Calculated properties

PET-MAD-S 1.6 (machine-learned potential) predicts that an Ir_Pt center (6-fold site) in intermetallic Y₆Pt₁₃Ga₄ (Im3̄m) (1/26 substitution) has a ΔE_sub of 1.09 eV.
DFT (LDA) predicts that a Pb_Ag center in silver manganese titanium sulfide AgMnTiS₄ (Imma) (1/4 substitution) has a D(E) averaged from about 0.4 eV below to about 0.4 eV above EF of 0.534 states/eV per atom, a M_tot per cell of 0.021 Bohr magnetons and a largest on-site spin moment of 3.266 Bohr magnetons.
DFT-r2SCAN gives an intermetallic Ir₂Ni₈Zn(001) slab (C2/m) (10.9 Å thick) a D(E) averaged from about 0.2 eV below to about 0.2 eV above EF of 0.848 states/eV per atom, a spin polarization near the Fermi level of -55.29 % and a largest on-site spin moment of 1.066 Bohr magnetons.
r2SCANh+SOC predicts that ordered MoS₀.₂₅Se₀.₅Te₁.₂₅ (Cm) has a calculated widest gap in the density of states around EF of 1.152 eV and a calculated occupied-unoccupied gap of 1.152 eV.
vdW-DF-C09 gives ordered Sc₂Zn₃Si₀.₅Ge₀.₅ (Fmm2) (remark: doubtful: the cell and its end members may not have kept one structure) a Sc₂Zn₃Si–Sc₂Zn₃Ge mixing energy (Fmmm endmembers as reference) of -0.003 meV per atom.
DFT-r2SCAN predicts that the (10-10) surface of La3Pt2CuIn3 (P-62m) (13.3 Å film) has an E_surf of 1.17 J/m^2.
DFT-r2SCAN gives HgZn2SSe2 (I-4m2) an average volume per atom of 23.7 Å^3/atom.
DFT (LDA) predicts that intermetallic Fe₅Pt₄Pd (P4/mmm) has a D(E) averaged from about 0.2 eV below to about 0.2 eV above EF of 0.703 states/eV per atom, a spin polarization near the Fermi level of -47.14 % and a largest on-site spin moment of 2.965 Bohr magnetons.
DFT-r2SCAN predicts that a Hf₄C₃N(110) slab (P4/mmm) (4.6 Å thick) has an E_surf of 1.96 J/m^2.
DFT-HSE06 gives Cd substituting for Sb in Hf2Ti2BiSb (I4mm) (1 in 5) (remark: doubtful: it includes the strain energy of another functional's geometry) a ΔE_sub of 2.37 eV.
DFT-HSE06 gives the scandium zirconium nitride Sc₄ZrN₅ (Immm) a calculated band gap Eg of 0.00 eV.
TASK gives an intermetallic SrCu₃(112̄0) slab (R3̄m) (4.2 Å thick) a D(E) averaged from about 0.2 eV below to about 0.2 eV above EF of 0.394 states/eV per atom.